Computed values

HfAgIn2 (P4/mmm)
functional: r2SCAN
Drude plasma frequency: 4.93 eV
rms band velocity at the Fermi level: 6.49 ×10⁵ m/s
electrical resistivity times electron MFP: 14.3 ×10⁻¹⁶ Ω m²
min. plasma freq.: 4.75 eV
ħω_p (max): 5.02 eV
electrical resistivity times electron mean free path (ρ·λ) for transport along the best axis: 14.2 ×10⁻¹⁶ Ω m²

CaPd14Bi (P4/mmm)
functional: r2SCAN
Drude plasma frequency: 3.13 eV
rms band velocity at the Fermi level: 2.26 ×10⁵ m/s
electrical resistivity times electron MFP: 13.1 ×10⁻¹⁶ Ω m²
min. plasma freq.: 2.72 eV
ħω_p (max): 3.32 eV
electrical resistivity times electron mean free path (ρ·λ) for transport along the best axis: 12.2 ×10⁻¹⁶ Ω m²

Mg1 Rh4 Y3 (R-3m)
functional: r2SCAN
Drude plasma frequency: 4.94 eV
rms band velocity at the Fermi level: 7.31 ×10⁵ m/s
electrical resistivity times electron MFP: 15.5 ×10⁻¹⁶ Ω m²
min. plasma freq.: 4.86 eV
ħω_p (max): 5.10 eV
electrical resistivity times electron mean free path (ρ·λ) for transport along the best axis: 14.5 ×10⁻¹⁶ Ω m²

Rh2 Sr1 Zn5 (Immm)
functional: r2SCAN
Drude plasma frequency: 4.70 eV
rms band velocity at the Fermi level: 6.54 ×10⁵ m/s
electrical resistivity times electron MFP: 15.7 ×10⁻¹⁶ Ω m²
min. plasma freq.: 4.22 eV
ħω_p (max): 5.07 eV
electrical resistivity times electron mean free path (ρ·λ) for transport along the best axis: 13.5 ×10⁻¹⁶ Ω m²

C1 Ge1 Sc4 Si1 (Cmcm)
functional: r2SCAN
Drude plasma frequency: 1.27 eV
rms band velocity at the Fermi level: 3.80 ×10⁵ m/s
electrical resistivity times electron MFP: 128 ×10⁻¹⁶ Ω m²
min. plasma freq.: 1.12 eV
ħω_p (max): 1.49 eV
electrical resistivity times electron mean free path (ρ·λ) for transport along the best axis: 105 ×10⁻¹⁶ Ω m²

Mo1 Ni4 Ru1 (C2/m)
functional: r2SCAN
Drude plasma frequency: 3.71 eV
rms band velocity at the Fermi level: 2.47 ×10⁵ m/s
electrical resistivity times electron MFP: 9.87 ×10⁻¹⁶ Ω m²
min. plasma freq.: 3.43 eV
ħω_p (max): 4.03 eV
electrical resistivity times electron mean free path (ρ·λ) for transport along the best axis: 8.49 ×10⁻¹⁶ Ω m²

YPd6Sn4 (P-6m2)
functional: r2SCAN
Drude plasma frequency: 3.36 eV
rms band velocity at the Fermi level: 3.88 ×10⁵ m/s
electrical resistivity times electron MFP: 19.3 ×10⁻¹⁶ Ω m²
min. plasma freq.: 3.24 eV
ħω_p (max): 3.59 eV
electrical resistivity times electron mean free path (ρ·λ) for transport along the best axis: 16.3 ×10⁻¹⁶ Ω m²

Nb4 Pt1 Ti4 (Fmmm)
functional: r2SCAN
Drude plasma frequency: 2.53 eV
rms band velocity at the Fermi level: 2.07 ×10⁵ m/s
electrical resistivity times electron MFP: 18.1 ×10⁻¹⁶ Ω m²
min. plasma freq.: 2.39 eV
ħω_p (max): 2.66 eV
electrical resistivity times electron mean free path (ρ·λ) for transport along the best axis: 16.2 ×10⁻¹⁶ Ω m²

Cl3 Cs1 Sc1 (P6_3/mmc)
functional: r2SCAN+rVV10
Drude plasma frequency: 2.24 eV
rms band velocity at the Fermi level: 3.89 ×10⁵ m/s
electrical resistivity times electron MFP: 54.2 ×10⁻¹⁶ Ω m²
min. plasma freq.: 0.76 eV
ħω_p (max): 3.73 eV
electrical resistivity times electron mean free path (ρ·λ) for transport along the best axis: 24.8 ×10⁻¹⁶ Ω m²

ordered Ti2Ga0.5Al2.5 (P4/m)
functional: r2SCAN
Drude plasma frequency: 3.25 eV
rms band velocity at the Fermi level: 3.36 ×10⁵ m/s
electrical resistivity times electron MFP: 16.7 ×10⁻¹⁶ Ω m²
min. plasma freq.: 2.89 eV
ħω_p (max): 3.41 eV
electrical resistivity times electron mean free path (ρ·λ) for transport along the best axis: 16.2 ×10⁻¹⁶ Ω m²

Al1 Sb2 Zr1 (Amm2)
functional: r2SCAN
Drude plasma frequency: 4.24 eV
rms band velocity at the Fermi level: 7.66 ×10⁵ m/s
electrical resistivity times electron MFP: 23.3 ×10⁻¹⁶ Ω m²
min. plasma freq.: 1.74 eV
ħω_p (max): 5.31 eV
electrical resistivity times electron mean free path (ρ·λ) for transport along the best axis: 16.1 ×10⁻¹⁶ Ω m²

Ba1 Bi2 In2 Sn1 (Pmc2_1)
functional: r2SCAN+rVV10
Drude plasma frequency: 2.30 eV
rms band velocity at the Fermi level: 4.25 ×10⁵ m/s
electrical resistivity times electron MFP: 42.3 ×10⁻¹⁶ Ω m²
min. plasma freq.: 2.03 eV
ħω_p (max): 2.64 eV
electrical resistivity times electron mean free path (ρ·λ) for transport along the best axis: 31.1 ×10⁻¹⁶ Ω m²

Cr2 Mo2 V3 (C2/m)
functional: r2SCAN
Drude plasma frequency: 3.97 eV
rms band velocity at the Fermi level: 3.30 ×10⁵ m/s
electrical resistivity times electron MFP: 11.7 ×10⁻¹⁶ Ω m²
min. plasma freq.: 3.14 eV
ħω_p (max): 4.92 eV
electrical resistivity times electron mean free path (ρ·λ) for transport along the best axis: 8.25 ×10⁻¹⁶ Ω m²

CoRhSi (Cmcm)
functional: r2SCAN
Drude plasma frequency: 2.32 eV
rms band velocity at the Fermi level: 2.09 ×10⁵ m/s
electrical resistivity times electron MFP: 22.3 ×10⁻¹⁶ Ω m²
min. plasma freq.: 2.15 eV
ħω_p (max): 2.49 eV
electrical resistivity times electron mean free path (ρ·λ) for transport along the best axis: 19.8 ×10⁻¹⁶ Ω m²

Cu2 Pd4 Zn1 (P1)
functional: r2SCAN
Drude plasma frequency: 3.88 eV
rms band velocity at the Fermi level: 4.70 ×10⁵ m/s
electrical resistivity times electron MFP: 16.2 ×10⁻¹⁶ Ω m²
min. plasma freq.: 3.64 eV
ħω_p (max): 4.10 eV
electrical resistivity times electron mean free path (ρ·λ) for transport along the best axis: 14.9 ×10⁻¹⁶ Ω m²

La3 Sb2 Te1 (Immm)
functional: r2SCAN+rVV10
Drude plasma frequency: 3.28 eV
rms band velocity at the Fermi level: 6.39 ×10⁵ m/s
electrical resistivity times electron MFP: 29.9 ×10⁻¹⁶ Ω m²
min. plasma freq.: 2.95 eV
ħω_p (max): 3.45 eV
electrical resistivity times electron mean free path (ρ·λ) for transport along the best axis: 27.1 ×10⁻¹⁶ Ω m²

Co1 Ge1 Zr4 (P4/mcc)
functional: r2SCAN
Drude plasma frequency: 2.44 eV
rms band velocity at the Fermi level: 2.19 ×10⁵ m/s
electrical resistivity times electron MFP: 21.1 ×10⁻¹⁶ Ω m²
min. plasma freq.: 2.16 eV
ħω_p (max): 2.92 eV
electrical resistivity times electron mean free path (ρ·λ) for transport along the best axis: 16.2 ×10⁻¹⁶ Ω m²

Ag1 Hf1 Pd1 Ti1 (P4mm)
functional: r2SCAN
Drude plasma frequency: 3.46 eV
rms band velocity at the Fermi level: 3.88 ×10⁵ m/s
electrical resistivity times electron MFP: 17.6 ×10⁻¹⁶ Ω m²
min. plasma freq.: 3.01 eV
ħω_p (max): 3.67 eV
electrical resistivity times electron mean free path (ρ·λ) for transport along the best axis: 16.5 ×10⁻¹⁶ Ω m²

Ba1 Fe2 Ir1 O8 (C2/m)
functional: r2SCAN+U
Drude plasma frequency: 0.63 eV
rms band velocity at the Fermi level: 1.65 ×10⁵ m/s
electrical resistivity times electron MFP: 226 ×10⁻¹⁶ Ω m²
min. plasma freq.: 0.06 eV
ħω_p (max): 0.81 eV
electrical resistivity times electron mean free path (ρ·λ) for transport along the best axis: 140 ×10⁻¹⁶ Ω m²

In3 Sr2 (Fdd2)
functional: r2SCAN
Drude plasma frequency: 2.71 eV
rms band velocity at the Fermi level: 4.50 ×10⁵ m/s
electrical resistivity times electron MFP: 32.8 ×10⁻¹⁶ Ω m²
min. plasma freq.: 2.31 eV
ħω_p (max): 3.21 eV
electrical resistivity times electron mean free path (ρ·λ) for transport along the best axis: 26.2 ×10⁻¹⁶ Ω m²

As2 Au1 Ba2 (C2/m)
functional: r2SCAN+rVV10
Drude plasma frequency: 0.87 eV
rms band velocity at the Fermi level: 4.45 ×10⁵ m/s
electrical resistivity times electron MFP: 309 ×10⁻¹⁶ Ω m²
min. plasma freq.: 0.40 eV
ħω_p (max): 1.29 eV
electrical resistivity times electron mean free path (ρ·λ) for transport along the best axis: 155 ×10⁻¹⁶ Ω m²

Cu1 Sb2 U1 (P2_1/m)
functional: r2SCAN
Drude plasma frequency: 3.69 eV
rms band velocity at the Fermi level: 5.55 ×10⁵ m/s
electrical resistivity times electron MFP: 27.4 ×10⁻¹⁶ Ω m²
min. plasma freq.: 1.71 eV
ħω_p (max): 4.40 eV
electrical resistivity times electron mean free path (ρ·λ) for transport along the best axis: 21.9 ×10⁻¹⁶ Ω m²

In2 Mg1 Ti2 (P4/mbm)
functional: r2SCAN
Drude plasma frequency: 1.51 eV
rms band velocity at the Fermi level: 1.84 ×10⁵ m/s
electrical resistivity times electron MFP: 44.6 ×10⁻¹⁶ Ω m²
min. plasma freq.: 1.49 eV
ħω_p (max): 1.54 eV
electrical resistivity times electron mean free path (ρ·λ) for transport along the best axis: 42.5 ×10⁻¹⁶ Ω m²

Ag3 La4 Sn1 (I4/mmm)
functional: r2SCAN
Drude plasma frequency: 2.64 eV
rms band velocity at the Fermi level: 2.92 ×10⁵ m/s
electrical resistivity times electron MFP: 22.8 ×10⁻¹⁶ Ω m²
min. plasma freq.: 2.56 eV
ħω_p (max): 2.78 eV
electrical resistivity times electron mean free path (ρ·λ) for transport along the best axis: 19.9 ×10⁻¹⁶ Ω m²

Co9 Nb2 Y1 (R-3m)
functional: r2SCAN
Drude plasma frequency: 2.50 eV
rms band velocity at the Fermi level: 1.71 ×10⁵ m/s
electrical resistivity times electron MFP: 15.9 ×10⁻¹⁶ Ω m²
min. plasma freq.: 2.24 eV
ħω_p (max): 2.62 eV
electrical resistivity times electron mean free path (ρ·λ) for transport along the best axis: 14.4 ×10⁻¹⁶ Ω m²

S1 Sb1 Y2 (R-3m)
functional: r2SCAN+rVV10
Drude plasma frequency: 4.08 eV
rms band velocity at the Fermi level: 6.37 ×10⁵ m/s
electrical resistivity times electron MFP: 19.5 ×10⁻¹⁶ Ω m²
min. plasma freq.: 3.92 eV
ħω_p (max): 4.17 eV
electrical resistivity times electron mean free path (ρ·λ) for transport along the best axis: 19.0 ×10⁻¹⁶ Ω m²

C3 Mo2 Sc1 Ti1 (Cm)
functional: r2SCAN
Drude plasma frequency: 3.44 eV
rms band velocity at the Fermi level: 3.90 ×10⁵ m/s
electrical resistivity times electron MFP: 17.2 ×10⁻¹⁶ Ω m²
min. plasma freq.: 3.20 eV
ħω_p (max): 3.56 eV
electrical resistivity times electron mean free path (ρ·λ) for transport along the best axis: 16.5 ×10⁻¹⁶ Ω m²

Rh6 Ru1 Zn1 (P4/mmm)
functional: r2SCAN
Drude plasma frequency: 5.53 eV
rms band velocity at the Fermi level: 4.19 ×10⁵ m/s
electrical resistivity times electron MFP: 7.28 ×10⁻¹⁶ Ω m²
min. plasma freq.: 3.91 eV
ħω_p (max): 6.18 eV
electrical resistivity times electron mean free path (ρ·λ) for transport along the best axis: 5.84 ×10⁻¹⁶ Ω m²

In1 La1 Sc1 (P4/nmm)
functional: r2SCAN
Drude plasma frequency: 1.73 eV
rms band velocity at the Fermi level: 2.87 ×10⁵ m/s
electrical resistivity times electron MFP: 50.1 ×10⁻¹⁶ Ω m²
min. plasma freq.: 1.67 eV
ħω_p (max): 1.85 eV
electrical resistivity times electron mean free path (ρ·λ) for transport along the best axis: 42.8 ×10⁻¹⁶ Ω m²

Ba1 In1 Rh1 Zn2 (P4/mmm)
functional: r2SCAN
Drude plasma frequency: 2.90 eV
rms band velocity at the Fermi level: 4.11 ×10⁵ m/s
electrical resistivity times electron MFP: 27.9 ×10⁻¹⁶ Ω m²
min. plasma freq.: 2.88 eV
ħω_p (max): 2.94 eV
electrical resistivity times electron mean free path (ρ·λ) for transport along the best axis: 25.3 ×10⁻¹⁶ Ω m²

C2 Ca1 Ru2 (Fddd)
functional: r2SCAN
Drude plasma frequency: 2.72 eV
rms band velocity at the Fermi level: 4.91 ×10⁵ m/s
electrical resistivity times electron MFP: 33.5 ×10⁻¹⁶ Ω m²
min. plasma freq.: 2.21 eV
ħω_p (max): 3.30 eV
electrical resistivity times electron mean free path (ρ·λ) for transport along the best axis: 23.3 ×10⁻¹⁶ Ω m²

Co1 Ni2 Te3 (P2_1/m)
functional: r2SCAN+rVV10
Drude plasma frequency: 2.71 eV
rms band velocity at the Fermi level: 3.46 ×10⁵ m/s
electrical resistivity times electron MFP: 24.6 ×10⁻¹⁶ Ω m²
min. plasma freq.: 1.95 eV
ħω_p (max): 3.58 eV
electrical resistivity times electron mean free path (ρ·λ) for transport along the best axis: 14.7 ×10⁻¹⁶ Ω m²